Computed values

With PBE0-D3(BJ)//ωB97X-D3(BJ), we obtain for the gas-phase reaction Hf(N(CH3)2)3Cp + SiH(NH2)3 → HfH(N(CH3)2)2Cp + Si(NH2)3(N(CH3)2) (second reactant: a molecular model of a hydride on nitride; surface modeled: silicon nitride) (remark: not checked against measurements) an enthalpy change at 298 K from the separated reactants to the singlet activated complex of step 2 of 2 of 24.5 kJ mol⁻¹.
With PW6B95-D3(BJ)//ωB97X-D3(BJ), we obtain for the gas-phase silylation IrCp(CO)2 + SiH4 → Ir(SiH3)(CO)2 + CpH (remark: not checked against measurements; a lower saddle may exist) an enthalpy change at 298 K from the separated reactants to the singlet activated complex of step 2 of 2 of 128.0 kJ mol⁻¹.
Calculations on the gas-phase protolysis Mo(CH2CHCH2)Cp(CO)2 + HCl → MoCpCl(CO)2 + CH3CHCH2 with ωB97M-V//ωB97X-D3(BJ) (remark: this method missed its lab check on activation energies) yield an enthalpy change at 298 K from the separated reactants to the singlet activated complex of step 1 of 2 of 75.0 kJ mol⁻¹.
With PW6B95-D3(BJ)//ωB97X-D3(BJ), we obtain for the bimolecular oxidative-addition reaction between Ru(CO)<sub>4</sub>(g) and HCl(g) producing RuHCl(CO)<sub>4</sub>(g) (remark: the same calculation in ωB97M-V missed its lab check on activation energies; part of the path wasn't followed, so the barrier may be higher) a singlet TS enthalpy at 298 K with respect to the isolated reactants of -7.5 kJ mol⁻¹.
With PW6B95-D3(BJ)//ωB97X-D3(BJ), we obtain for the gas-phase oxidative addition Mo(CH2CHCH2)Cp(CO) + Si2H6 → Mo(CH2CHCH2)(SiH3)2Cp(CO) (remark: the same calculation in ωB97M-V missed its lab check on activation energies; part of the path wasn't followed, so the barrier may be higher) an enthalpy change at 298 K from the separated reactants to the singlet activated complex of step 2 of 2 of -131.7 kJ mol⁻¹.
With ωB97M-V//ωB97X-D3(BJ), we obtain for vapor-phase SiH<sub>2</sub> insertion into a bond of SiHCl<sub>3</sub> producing SiH<sub>3</sub>SiCl<sub>3</sub> (remark: this method missed its lab check on activation energies; part of the path wasn't followed, so the barrier may be higher) an enthalpy change at 298 K from the separated reactants to the singlet activated complex of step 2 of 2 of -19.4 kJ mol⁻¹.
Calculations on the gas-phase ligand exchange Hf(CH3O)4 + AlH3 → HfH(CH3O)3 + AlH2(CH3O) with r2SCAN-D4//ωB97X-D3(BJ) (remark: not checked against measurements) yield an enthalpy change at 298 K from the separated reactants to the singlet activated complex of step 2 of 2 of -94.5 kJ mol⁻¹.
With CCSD(T)//ωB97X-D3(BJ), we obtain for the gas-phase ligand-exchange reaction MoO<sub>2</sub>F<sub>2</sub> + AlH<sub>3</sub> → MoH(O)<sub>2</sub>F + AlH<sub>2</sub>F (remark: not checked against measurements; its basis overbinds saddles with such heavy atoms, so the barrier is probably too low) an enthalpy change at 298 K from the separated reactants to the singlet activated complex of step 2 of 2 of -106.1 kJ mol⁻¹.
Calculations on the gas-phase ligand exchange WOCl4 + Al(CH3)3 → WO(CH3)Cl3 + Al(CH3)2Cl with PW6B95-D3(BJ)//ωB97X-D3(BJ) (remark: not checked against measurements) yield an enthalpy change at 298 K from the separated reactants to the singlet activated complex of step 2 of 2 of -35.4 kJ mol⁻¹.
With r2SCAN-D4//ωB97X-D3(BJ), we obtain for the gas-phase silylation reaction Pt(CH<sub>2</sub>CHCH<sub>2</sub>)<sub>2</sub> + Si<sub>2</sub>H<sub>6</sub> → Pt(CH<sub>2</sub>CHCH<sub>2</sub>)(SiH<sub>3</sub>) + SiH<sub>3</sub>CH<sub>2</sub>CHCH<sub>2</sub> (remark: not checked against measurements) an enthalpy change at 298 K from the separated reactants to the singlet activated complex of step 2 of 2 of 5.4 kJ mol⁻¹.
Calculations on the bimolecular gas-phase O-transfer step from WOF<sub>4</sub> + CO to WF<sub>4</sub> + CO<sub>2</sub> with PW6B95-D3(BJ)//ωB97X-D3(BJ) (remark: the same calculation in ωB97M-V missed its lab check on activation energies; part of the path wasn't followed, so the barrier may be higher; a far lower saddle may exist) yield a singlet TS enthalpy at 298 K with respect to the isolated reactants of 156.0 kJ mol⁻¹.
With r2SCAN-D4//ωB97X-D3(BJ), we obtain for the vapor-phase conversion of Ta(CH<sub>3</sub>)<sub>3</sub>Cl<sub>2</sub> and SiH<sub>3</sub> into Ta(CH<sub>3</sub>)<sub>3</sub>Cl and SiH<sub>3</sub>Cl by an abstraction mechanism (remark: the same calculation in ωB97M-V missed its lab check on activation energies; part of the path wasn't followed, so the barrier may be higher; strong spin-orbit coupling is left out) a transition-state enthalpy at 298 K (relative to the separated reactants, doublet path) of 0.5 kJ/mol.
With PBE0-D3(BJ)//ωB97X-D3(BJ), we obtain for the exchange reaction RhF6(g) + AlCl3(g) → RhClF5(g) + AlCl2F(g) (remark: not checked against measurements; a lower saddle may exist) a transition-state enthalpy at 298 K (relative to the separated reactants, quartet path, step 1 of 2) of -177.7 kJ/mol.
With PBE0-D3(BJ)//ωB97X-D3(BJ), we obtain for the gas-phase ligand exchange Rh(hfac)(CO)2 + Al(CH3)3 → Rh(CH3)(CO)2 + Al(hfac)(CH3)2 (hfac: hexafluoroacetylacetonate) (remark: not checked against measurements; one step's saddle wasn't found in DFT) an enthalpy change at 298 K from the separated reactants to the singlet activated complex of step 1 of 2 of -12.1 kJ mol⁻¹.
With CCSD(T)//ωB97X-D3(BJ), we obtain for the bimolecular gas-phase O-transfer step from CuCl + N<sub>2</sub>O to CuOCl + N<sub>2</sub> (remark: the same calculation in ωB97M-V missed its lab check on activation energies; a large T1 diagnostic; its basis overbinds saddles with such heavy atoms, so the barrier is probably too low) a TS enthalpy at 298 K vs. separated reactants (triplet path, step 2 of 2) of 133.4 kJ mol⁻¹.
With PW6B95-D3(BJ)//ωB97X-D3(BJ), we obtain for the gas-phase silylation reaction RhCl(CO)<sub>2</sub> + Si<sub>2</sub>Cl<sub>6</sub> → Rh(SiCl<sub>3</sub>)(CO)<sub>2</sub> + SiCl<sub>4</sub> (remark: not checked against measurements) an enthalpy change at 298 K from the separated reactants to the singlet activated complex of step 2 of 2 of -89.7 kJ mol⁻¹.
Calculations on the gas-phase insertion RhCl3 + SiH2 → Rh(SiH2Cl)Cl2 with CCSD(T)//ωB97X-D3(BJ) (remark: the same calculation in ωB97M-V missed its lab check on activation energies; a ground state's spin is unsure; its basis overbinds saddles with such heavy atoms, so the barrier is probably too low) yield an enthalpy change at 298 K from the separated reactants to the singlet activated complex of step 2 of 2 of -401.6 kJ mol⁻¹.
With CCSD(T)//ωB97X-D3(BJ), we obtain for the exchange reaction WF6(g) + AlCl3(g) → WClF5(g) + AlCl2F(g) (remark: not checked against measurements; a lower saddle may exist; its basis overbinds saddles with such heavy atoms, so the barrier is probably too low) an enthalpy change at 298 K from the separated reactants to the singlet activated complex of step 1 of 2 of 5.6 kJ mol⁻¹.
Calculations on the gas-phase reaction Al(CH3CH(CH3)O)(CH3)2 + Si(NH2)4 → Al(CH3)2(NH2) + Si(NH2)3(OCH(CH3)2) (second reactant: a molecular model of an amino group; surface modeled: silicon nitride) with ωB97M-V//ωB97X-D3(BJ) (remark: not checked against measurements) yield an enthalpy change at 298 K from the separated reactants to the singlet activated complex of step 1 of 2 of -60.0 kJ mol⁻¹.
Calculations on the gas-phase reaction HfCpCl3 + HOSiH2OSiH2OH → Hf(OSiH2OSiH2OH)Cl3 + CpH (path: direct proton transfer from the second OH; second reactant: a molecular model of a pair of neighbouring silanols; surface modeled: silica) with PW6B95-D3(BJ)//ωB97X-D3(BJ) (remark: not checked against measurements) yield an enthalpy change at 298 K from the separated reactants to the singlet activated complex of step 1 of 2 of 25.8 kJ mol⁻¹.
Calculations on the gas-phase addition MoO2I2 + BH3 → MoH(O)(BH2O)I2 with r2SCAN-D4//ωB97X-D3(BJ) (remark: not checked against measurements; one step's saddle wasn't found in DFT) yield an enthalpy change at 298 K from the separated reactants to the singlet activated complex of step 2 of 2 of -60.4 kJ mol⁻¹.
With PBE0-D3(BJ)//ωB97X-D3(BJ), we obtain for the protonolysis reaction TaBr<sub>5</sub>(g) + N<sub>2</sub>H<sub>4</sub>(g) → Ta(NH<sub>2</sub>NH)Br<sub>4</sub>(g) + HBr(g) (remark: the same calculation in ωB97M-V missed its lab check on activation energies) an enthalpy change at 298 K from the separated reactants to the singlet activated complex of step 1 of 2 of -34.0 kJ mol⁻¹.
With ωB97M-V//ωB97X-D3(BJ), we obtain for the gas-phase silylation Ir(MeCp)(cod) + SiH4 → Ir(SiH3)(cod) + MeCpH (MeCpH: 1-methylcyclopentadiene, cod: 1,5-cyclooctadiene) (remark: not checked against measurements) an enthalpy change at 298 K from the separated reactants to the singlet activated complex of step 2 of 2 of 116.7 kJ mol⁻¹.
Calculations on the gas-phase reaction of CpNi(η³-C3H5) with AlH(CH<sub>3</sub>)<sub>2</sub> to give CpNiH and Al(CH<sub>2</sub>CHCH<sub>2</sub>)(CH<sub>3</sub>)<sub>2</sub> with PBE0-D3(BJ)//ωB97X-D3(BJ) (remark: not checked against measurements; spin-contaminated) yield an enthalpy change at 298 K from the separated reactants to the singlet activated complex of step 1 of 2 of -2.9 kJ mol⁻¹.